Calculated properties

formula; space group; system; method; remark; result
reaction Mo(CH2CHCH2)* + H* → Mo* + CH3CHCH2* on Mo(111); -; -; optB88-vdW//rev-vdW-DF2; "the same calculation in rev-vdW-DF2 missed its lab check; the saddle is only one stage's, and another may be higher; DFT didn't follow the whole path; the saddle is mainly another motion than the bond's breaking"; ETS − EIS, with the reactants adsorbed separately as the initial state 1.19 eV
OH-terminated m-HfO2(-111) (terminal OH: 2.3 nm⁻², bridging OH: 2.3 nm⁻²); -; "C atom (in C13H17Hf; bonded to 3 H and C; one of 2 alike) of the adsorbed product of the step O-H* + Hf(MeCp)2Me(OMe) → O-Hf(MeCp)2Me* + MeOH, adsorbed at a surface density of 0.76 × 10¹⁴ per cm²"; r2SCAN on r2SCAN+rVV10 geometries; the product may have lower forms; "ground-state QTAIM charge of C -0.05 e; q_Bader(C) with the core hole (hole charge included) -1.13 e; Bader electron gain ΔN of the adsorbate in response to core ionization (overestimates the transferred charge) 0.11; spread of the C 1s initial-state shifts across like atoms (highest minus lowest) 0.33 eV"
ZrNi2Al5; I4/mmm; averaged over orientations, single crystal with fully diffuse surfaces; RPBE + a Boltzmann size-effect model; "not checked against measurements; its bulk resistivity comes from a calculation that missed its lab check"; "square-wire resistivity at 295 K and 5 nm linewidth 63.1 μΩ cm; square-wire resistivity at 295 K and 10 nm linewidth 40.4 μΩ cm; square-wire resistivity at 295 K and 20 nm linewidth 28.8 μΩ cm; square-wire resistivity at 295 K and 50 nm linewidth 22.0 μΩ cm"
gas-phase reaction WCp2H2 + NH3 → WCpH2(NH2) + CpH; -; -; CCSD(T)//PBE0-D3(BJ); "not checked against measurements; the saddle lies below the separated products; the barrier from the reactants' complex may be much higher"; one-step activation enthalpy at 298 K relative to the separated reactants 191.3 kJ mol⁻¹
the reaction Ru(chd)(CO)* → Ru(chd)* + CO* on Ru/Si-terminated CsCl-type RuSi(110); -; chd: 1,3-cyclohexadiene; rev-vdW-DF2; -; "r(Ru···C) of the scissile bond in the transition structure 2.41 Å; transition-state imaginary-mode wavenumber with immobile slab atoms, sign dropped 134 1/cm; q_Bader(ads) at the TS -0.31 e; zero-point vibrational energy correction to the forward reaction barrier -0.04 eV"
InGaZnO4 in the amorphous state; -; "Ga atom (neighbours O at 1.89, 1.94, 1.97 and 2.00 Å; H at 1.59 Å; nearest metal Ga at 2.79 Å; 1.59 Å from the defect) at interstitial H (charge -1; as H on metal; nearest metals Ga at 1.6 Å, Zn at 1.8 Å, Ga at 2.9 Å, In at 3.0 Å and Ga at 3.2 Å)"; r2SCAN meta-GGA; "such values missed their lab check; a learned potential made the glass; usually not the lowest form at this charge"; "⁷¹Ga C_Q 24.0 MHz; η (EFG) 0.66"
two-atom system of uncharged K and Ni in free space; -; collision: head-on, energy: CM frame, electronic state: lowest found; scalar-relativistic ωB97M-V; not checked against measurements; "distance of closest approach at 1 eV 1.863 Å; distance of closest approach at 3 eV 1.628 Å; distance of closest approach at 10 eV 1.386 Å; distance of closest approach at 30 eV 1.164 Å; distance of closest approach at 100 eV 0.906 Å; distance of closest approach at 300 eV 0.697 Å"
initially bare AlN(10-10), after replacing 4.3 N per nm² by 3 F each; -; 0.93 nm² cell; r2SCAN+rVV10; a rebuilt layer, which a real surface needn't reach; "pre-modification mean Bader charge of surface Al that becomes bonded to 1 added F 2.48 e; post-modification mean Bader charge of surface Al bound to 1 added F 2.52 e; avg. Al-N back bond length, surface before modification, intact bonds, surface Al with 1 added F 1.866 Å; avg. Al-N back bond length, modified surface, intact bonds, surface Al with 1 added F 1.856 Å"
the reaction Al(C2H5)3Cl* + TaCl4* → Al(C2H5)2Cl* + Ta(C2H5)Cl4* on Al-terminated Al3Ta(110); -; -; harmonic transition-state theory on optB88-vdW//rev-vdW-DF2; "the same calculation in rev-vdW-DF2 missed its lab check on barriers; the program warned about an electronic state; the surface itself rearranges"; "200 °C forward rate constant per site at unit coverages, log10(k/s⁻¹) -6.2; 300 °C forward rate constant per site at unit coverages, log10(k/s⁻¹) -3.2; 400 °C forward rate constant per site at unit coverages, log10(k/s⁻¹) -1.0"
a-Al2O3 on a-SiO2; -; "O atom (bonded to 2 Si at 1.61 to 1.62 Å with an angle of 161°; 6.2 Å into the amorphous SiO2 from the interface) in a stack"; PBEsol ΔSCF on HSE06 geometries; "atoms' shifts narrowly missed their lab check; one small model of the interface; includes this model's interface dipole"; "O 1s CLS vs. mean BE inside a-Al2O3 0.52 eV; initial-state O 1s CLS (vs. a-Al2O3 interior average) -0.16 eV; O 1s final-state shift vs. the mean BE inside the a-Al2O3 layer 0.68 eV"
gaseous RhMe(CO)3; -; name: tricarbonyl(methyl)rhodium; CCSD(T)//ωB97X-D3(BJ); not checked against measurements; "IP_vert 8.49 eV; adiabatic ionization potential 8.29 eV; vertical electron affinity EA_v 0.69 eV; adiabatic electron affinity (AEA) 0.93 eV; anion vertical detachment energy 1.04 eV"
the aqueous cleavage of the Si-N bond of SiF3-NHSiH3 (a cluster model of silicon nitride) by water (helped by F⁻); -; 3 further explicit waters, etchant at 1 mol/L, an alternative to the lowest path found, associative path; DLPNO-CCSD(T)/CBS//B3LYP-D4 plus ωB97M-V/SMD solvation; "this method missed its lab check; ωB97M-V's Si-N barriers are far below those from measured etch rates"; ΔG‡ at 25 °C (maximum rise in G from the reactants or any prior minimum) 30.9 kJ mol⁻¹